Task: estimate the r2SCAN on r2SCAN+rVV10 geometries result for intact adsorbed SiH2(NHtBu)2 on clean (010)-oriented NiSi surface (Pnma convention, b shorter than a and c) (surface coverage 0.44 nm⁻²) (remark: the thin slab distorts; the surface is metastable, as it has a lower form).
Answer: work function with the adsorbate 3.90 eV